Calculated properties

Formula, Case, Functional, Remark, net Rh growth per cycle at 300 °C [atoms/nm²], net Rh growth per cycle at 400 °C [atoms/nm²]
"plasma-free ALD of Rh onto Rh(211) from (η5-MeC5H4)Rh(η4-1,3-C6H8) and H2O, dosed in that order", "doses: 10 Pa for 2 s then 100 Pa for 10 s, with 5 s purges, chd: 1,3-cyclohexadiene", a mean-field microkinetic model on optB88-vdW//rev-vdW-DF2 (worse than guessing on published processes), "this model missed its lab check; every site acts as a step edge in the model; the precursor already loosens a ligand as it lands; the model has no sink for the precursor's carbon, so any that stays limits growth; unlimited, CVD-like growth from an endless supply of gas, with solid C favoured", 120, 37